DFT results

Task: estimate the r²SCAN-D4//ωB97X-D3(BJ) result for the reactant complex of the gas-phase protolysis Hf(N(CH3)2)4 + CH3CH(CH3)OH → Hf(CH3CH(CH3)O)(N(CH3)2)3 + HN(CH3)2 (singlet) (remark: not checked against measurements).
Answer: enthalpy change from the free reactants at 298 K -49.5 kJ mol⁻¹

Task: estimate the r²SCAN-D4//ωB97X-D3(BJ) result for the reactant complex of the gas-phase ligand exchange SiH(OCH3)3 + AlH3 → SiH2(OCH3)2 + AlH2(CH3O) (singlet) (remark: not checked against measurements).
Answer: enthalpy change from the free reactants at 298 K -96.1 kJ mol⁻¹

Q: What does r²SCAN-D4//ωB97X-D3(BJ) give for the reactant complex of the gas-phase insertion RhCl3 + SiF2 → Rh(SiClF2)Cl2 (singlet) (remark: not checked against measurements; a ground state's spin is unsure)?
A: The enthalpy change from the free reactants at 298 K is -53.0 kJ mol⁻¹.

Task: estimate the ωB97M-V//ωB97X-D3(BJ) result for the reactant complex of the gas-phase oxidative addition Ir(hfac)(CO) + CH3CH2I → Ir(C2H5)(hfac)I(CO) (singlet; hfac: hexafluoroacetylacetonate) (remark: not checked against measurements).
Answer: enthalpy change from the free reactants at 298 K -163.7 kJ mol⁻¹

Task: estimate the r²SCAN-D4//ωB97X-D3(BJ) result for the prereaction complex for the ligand exchange Ga(CH₃)₂F(g) + Al(CH₃)₃(g) → Ga(CH₃)₃(g) + Al(CH₃)₂F(g) (singlet) (remark: not checked against measurements).
Answer: enthalpy change from the free reactants at 298 K -63.0 kJ mol⁻¹

Q: What does r²SCAN-D4//ωB97X-D3(BJ) give for the product complex of the gas-phase protolysis Ni(EtCp)2 + CH3OH → Ni(CH3O)(EtCp) + EtCpH (triplet; EtCpH: 1-ethylcyclopentadiene) (remark: not checked against measurements)?
A: The enthalpy change from the free reactants at 298 K is 45.5 kJ mol⁻¹.

Q: What does PW6B95-D3(BJ)//ωB97X-D3(BJ) give for the reactant complex of the gas-phase addition Mo((CH3)3CN)2(N(CH3)2)2 + CH3OH → Mo((CH3)3CNH)((CH3)3CN)(N(CH3)2)2(CH3O) (singlet) (remark: not checked against measurements)?
A: The enthalpy change from the free reactants at 298 K is -25.4 kJ mol⁻¹.

Q: What does ωB97M-V//ωB97X-D3(BJ) give for the product complex of the gas-phase protolysis Ta((CH3)3CN)(N(CH3)2)3 + (CH3)2NNH2 → Ta(CH3N(CH3)NH)((CH3)3CN)(N(CH3)2)2 + HN(CH3)2 (singlet) (remark: not checked against measurements)?
A: The enthalpy change from the free reactants at 298 K is -73.0 kJ mol⁻¹.

Q: What does PBE0-D3(BJ)//ωB97X-D3(BJ) give for the reactant complex of the gas-phase protolysis Co(Me-amd)2 + N2H4 → Co(Me-amd)(NH2NH) + HMe-amd (quartet; HMe-amd: N,N'-dimethylacetamidine, Me-amd: N,N'-dimethylacetamidinate) (remark: not checked against measurements)?
A: The enthalpy change from the free reactants at 298 K is -53.9 kJ mol⁻¹.

Q: What does r²SCAN-D4//ωB97X-D3(BJ) give for the reactant-complex minimum on the gas-phase potential energy surface for the protolysis Al(CH₃)₃ + CH₃C(O)OH → Al(CH₃C(O)O)(CH₃)₂ + CH₄ (singlet) (remark: not checked against measurements)?
A: The enthalpy change from the free reactants at 298 K is -97.3 kJ mol⁻¹.

Q: What does ωB97M-V//ωB97X-D3(BJ) give for the reactant complex of the gas-phase ligand exchange WO2Cl2 + AlH(CH3)2 → WH(O)2Cl + Al(CH3)2Cl (singlet) (remark: not checked against measurements)?
A: The enthalpy change from the free reactants at 298 K is -145.8 kJ mol⁻¹.

Q: What does PBE0-D3(BJ)//ωB97X-D3(BJ) give for the complex of RuH(PF₃)₄ with NH₃ produced in the gas-phase abstraction reaction between RuH₂(PF₃)₄ and NH₂ (doublet) (remark: not checked against measurements)?
A: The enthalpy change from the free reactants at 298 K is -152.8 kJ mol⁻¹.

Q: What does r²SCAN-D4//ωB97X-D3(BJ) give for the product complex of the gas-phase protolysis Nb((CH3)3CN)(N(CH3)2)3 + N2H4 → Nb((CH3)3CN)(N(CH3)2)2(NH2NH) + HN(CH3)2 (singlet) (remark: not checked against measurements)?
A: The enthalpy change from the free reactants at 298 K is -62.7 kJ mol⁻¹.

Task: estimate the ωB97M-V//ωB97X-D3(BJ) result for the Ta(CH₃)₄Br···Al(CH₃)₂Br product complex formed by gas-phase ligand exchange between Ta(CH₃)₃Br₂ and Al(CH₃)₃ (singlet) (remark: not checked against measurements).
Answer: enthalpy change from the free reactants at 298 K -68.8 kJ mol⁻¹

Q: What does PBE0-D3(BJ)//ωB97X-D3(BJ) give for the reactant complex of the gas-phase protolysis In(CH3)3 + CH3C(O)OH → In(CH3C(O)O)(CH3)2 + CH4 (singlet) (remark: not checked against measurements)?
A: The enthalpy change from the free reactants at 298 K is -51.9 kJ mol⁻¹.

Q: What does PW6B95-D3(BJ)//ωB97X-D3(BJ) give for the reactant complex of the gas-phase abstraction MoH2(EtCp)2 + OH → MoH(EtCp)2 + H2O (doublet) (remark: not checked against measurements)?
A: The enthalpy change from the free reactants at 298 K is -138.8 kJ mol⁻¹.

Q: What does PBE0-D3(BJ)//ωB97X-D3(BJ) give for the prereaction complex for the ligand exchange Ti(C₂H₅)F₃(g) + Zn(C₂H₅)₂(g) → Ti(C₂H₅)₂F₂(g) + Zn(C₂H₅)F(g) (singlet) (remark: not checked against measurements)?
A: The enthalpy change from the free reactants at 298 K is -13.5 kJ mol⁻¹.

Task: estimate the PBE0-D3(BJ)//ωB97X-D3(BJ) result for the prereaction complex for the ligand exchange SnH₂Cl₂(g) + BH₃(g) → SnH₃Cl(g) + BH₂Cl(g) (singlet) (remark: not checked against measurements).
Answer: enthalpy change from the free reactants at 298 K -70.4 kJ mol⁻¹

Task: estimate the PBE0-D3(BJ)//ωB97X-D3(BJ) result for the CoH(PF₃)₃···NH₃ precursor complex on the gas-phase oxidative-addition pathway to CoH₂(NH₂)(PF₃)₃ (singlet) (remark: not checked against measurements).
Answer: enthalpy change from the free reactants at 298 K -136.9 kJ mol⁻¹

Q: What does ωB97M-V//ωB97X-D3(BJ) give for the Ti(NH₂)₂Cl₂···NH₃ precursor complex on the gas-phase protolysis pathway to Ti(NH₂)₃Cl + HCl (singlet) (remark: not checked against measurements)?
A: The enthalpy change from the free reactants at 298 K is -59.1 kJ mol⁻¹.

Task: estimate the r²SCAN-D4//ωB97X-D3(BJ) result for an intermediate of the gas-phase ligand exchange Pt(acac)2 + BCl3 → Pt(acac)Cl + BCl2OC(CH3)(CHC(CH3)(O)) (singlet, with both the old and the new bonds; acac: acetylacetonate) (remark: not checked against measurements).
Answer: enthalpy change from the free reactants at 298 K -21.7 kJ mol⁻¹

Q: What does PBE0-D3(BJ)//ωB97X-D3(BJ) give for the product complex of the gas-phase protolysis Rh(CH2CHCHCH2)Cp + HCl → Rh(CH2CHCHCH2)Cl + CpH (singlet) (remark: not checked against measurements)?
A: The enthalpy change from the free reactants at 298 K is -9.6 kJ mol⁻¹.

Q: What does PBE0-D3(BJ)//ωB97X-D3(BJ) give for the product complex of the gas-phase silylation Cu(iPr-amd) + Si2Cl6 → Cu(SiCl3) + SiCl3N(C(CH3)(NCH(CH3)2))(CH(CH3)2) (singlet; iPr-amd: N,N'-diisopropylacetamidinate) (remark: not checked against measurements)?
A: The enthalpy change from the free reactants at 298 K is -234.1 kJ mol⁻¹.

Q: What does ωB97M-V//ωB97X-D3(BJ) give for the post-reaction complex of the gas-phase protolysis GaClF₂ + HCl → GaCl₂F + HF (singlet) (remark: not checked against measurements)?
A: The enthalpy change from the free reactants at 298 K is -71.1 kJ mol⁻¹.